Simulation summary

crystal; symmetry; system; theory; remark; result
BaCaSi; P4/nmm; at 600 K; r²SCAN; -; "median mean free path of heat-carrying phonons 3.0 nm; median heat-carrier speed 2.0 km/s; thermal-conductivity-weighted median phonon lifetime 1.9 ps"
MgCr2Se4; Fd-3m; for T = 600 K; r²SCAN; -; "median mean free path of heat-carrying phonons 61 nm; median heat-carrier speed 2.5 km/s; thermal-conductivity-weighted median phonon lifetime 24 ps"
SrBi2SnS6; R3; -; r2SCAN+rVV10; -; "lattice vibrational free energy at 50 K 29 meV per atom; lattice vibrational free energy at 100 K 24 meV per atom; lattice vibrational free energy at 200 K 2 meV per atom; lattice vibrational free energy at 298 K -31 meV per atom; lattice vibrational free energy at 600 K -175 meV per atom; lattice vibrational free energy at 1000 K -424 meV per atom"
InSnSb; P3m1; -; PBEsol + spin-orbit coupling; -; "ω_p 6.3 eV; Fermi-surface rms of the electron group velocity 1.08 ×10⁶ m/s; logarithmic average phonon frequency ω_log 6.9 meV; ħω̄_2 9.4 meV; product λ⟨ω²⟩ of electron-phonon coupling strength and mean-square phonon energy 61 meV²; phonon energy at 50% of the integrated e-ph coupling strength λ 7.1 meV"
CaAuAl; Pnma; -; r²SCAN; -; "lattice vibrational free energy at 50 K 29 meV per atom; lattice vibrational free energy at 100 K 24 meV per atom; lattice vibrational free energy at 200 K 3 meV per atom; lattice vibrational free energy at 298 K -29 meV per atom; lattice vibrational free energy at 600 K -171 meV per atom; lattice vibrational free energy at 1000 K -418 meV per atom"
tricobalt tetrasulfide; Fd-3m; -; r²SCAN; -; "frequency-pressure slope of the highest phonon mode 2.9 cm-1/GPa; mode Grüneisen parameter γ of the highest optical phonon 0.80; γ_min for phonon modes with ω ≥ 50 cm-1 -0.2; K 107 GPa"
Hf2N2S; P-3m1; electrons; HSE06 + spin-orbit coupling; -; "thermoelectric power (TEP) at 300 K with doping of 1e+18 per cubic centimetre -448 uV/K; thermoelectric power (TEP) at 300 K with doping of 1e+19 per cubic centimetre -254 uV/K; thermoelectric power (TEP) at 300 K with doping of 1e+20 per cubic centimetre -93 uV/K; thermoelectric power (TEP) at 300 K with doping of 1e+21 per cubic centimetre -23 uV/K"
zirconium phosphite; P-3m1; -; r2SCAN+rVV10; "has imaginary modes; without LO-TO splitting"; ω_max(Γ) 2529 1/cm